Ba substituting for Cs in CsMg2Zn2As3 in P-4m2 (1 in 4) was studied in MACE-MPA-0 (machine-learned potential), where its substitution energy equals -0.7 eV.

A phosphorus-for-nitrogen substitution (P_N) in LaNiN in P4₂/mmc, No. 131 (1 in every 8 substituted) was studied in hybrid DFT (HSE06), where its density of states within about 0.4 eV of the Fermi level equals 0.169 states/eV per atom.

The neutral gallium vacancy (V_Ga) (site 5 of 8) in Ga₈PAs₄Sb₃ in Cm, No. 8 (32 atoms per supercell) was studied in PBE0 (remark: doubtful: the step to a band edge, which was taken from another method's bands, may not hold here), where its calculated gap between filled and empty levels equals 0.000 eV.

Within DFT (PBEsol), ZrTiPd in P4/mmm is found to have a volume of 18 Å³/atom.

Mg₃Y₃Hg₃TlIn₂ in Imm2, No. 44 was studied in DFT (PBEsol), where its mean distance from In to its 8 nearest neighbours equals 3.106 Å.

A (001) slab of Sr₄RhPt in C2/c, No. 15 (slab thickness = 11.1 Å) was studied in DFT (r2SCAN), where its mean distance to the nearest neighbour equals 2.965 Å, its distance between the film's outermost nuclei equals 9.884 Å and its shortest distance between two atoms equals 2.764 Å.

NaLiRa2Ag2As4 in C222 was studied in DFT (PBEsol), where its longitudinal speed of sound in a polycrystal equals 3.613 km/s, its transverse speed of sound in a polycrystal equals 2.096 km/s and its elastic Debye temperature equals 241.3 K.

Na₂BaSrB₂O₆ in Cm, No. 8 was studied in DFT (PBEsol) (remark: doubtful), where its hole mass (harmonic mean over directions) equals 2.272 m_e.

Within PET-OMAD-S (machine-learned potential), PbCdSnTe₃ in Imm2, No. 44 is found to have an energy of formation of -0.3 eV/atom.

A germanium-for-arsenic substitution (Ge_As) in Bi₄As₂S₃ in P3̄m1, No. 164 (1 in every 8 substituted) was studied in r2SCAN+D3(BJ), where its substitution energy equals 1.4 eV.

MgYAu2 in Fm-3m was studied in DFT (r2SCAN), where its lattice constant a equals 6.895 Å.

Within r2SCAN+D3(BJ), a (110) slab of SrTl in Pm3̄m, No. 221 (slab thickness = 14.2 Å) is found to have a surface energy of 0.7 J/m2.

Within MS0, neutral antisite hafnium on the antimony sublattice (Hf_Sb) in Hf₂CSb in P6₃/mmc, No. 194 (32 atoms per supercell) is found to have a density of states within about 0.4 eV of the Fermi level of 0.513 states/eV per atom.

Within DFT (LDA), a (112̄0) slab of La₃GeS₂ in P3̄m1, No. 164 (slab thickness = 6.4 Å) (remark: doubtful: it includes the strain energy of another functional's geometry) is found to have a surface energy of 1.2 J/m2.

Within HSEsol, a (010) slab of InSb₃Se₆ in P2₁/m, No. 11 (slab thickness = 8.2 Å) is found to have a calculated smallest direct gap of 1.657 eV.

Within SevenNet-0 (machine-learned potential), 6H-barium ruthenium trioxide in P6₃/mmc, No. 194 is found to have an energy of formation of -1.8 eV/atom.

A chromium-for-platinum substitution (Cr_Pt) in a sheet of MnPt₃O₈ (1 in every 9 substituted) was studied in DFT (PBEsol), where its ionization energy equals 7.0 eV.

Within DFT (r2SCAN), a gadolinium-for-strontium substitution (Gd_Sr) in distrontium copper trioxide (Sr₂CuO₃) in Immm, No. 71 (1 in every 10 substituted) is found to have a density of states within about 0.4 eV of the Fermi level of 0.126 states/eV per atom, a spin polarisation near the Fermi level of -16.30 %, a net spin moment of the cell of 7 μB and a largest spin moment on one atom of 6.761 μB.

Within r2SCAN+D4, the neutral indium vacancy (V_In) in Ba₃InSe₄Cl in I4/mcm, No. 140 (36-atom cell, chemical potentials of the pure elements) (remark: doubtful: it includes the strain energy of another functional's geometry) is found to have a defect formation energy of 4.0 eV.

Neutral antisite platinum on the nickel sublattice (Pt_Ni) in Zr₂PtNiGe₄ in Pm, No. 6 (32 atoms per supercell) was studied in hybrid DFT (HSE06), where its density of states within about 0.4 eV of the Fermi level equals 0.335 states/eV per atom.

The (001) surface of InGa2AlO6 in C2/c (10.4 Å film) was studied in HISS, where its electron affinity equals 4.2 eV.

Ca₄GeTe₅ in I4, No. 79 was studied in DFT (r2SCAN), where its energy of formation equals -1.5 eV/atom.

A hafnium-for-niobium substitution (Hf_Nb) in NbFe₄Rh in F4̄3m, No. 216 (1 in every 4 substituted) was studied in PET-OMat-S (machine-learned potential), where its substitution energy equals -0.5 eV.

Within DFT (r2SCAN), an isolated sheet of ZrBrCl in R3m, No. 160 (1L) is found to have a mean electron mass of 0.93 m_e.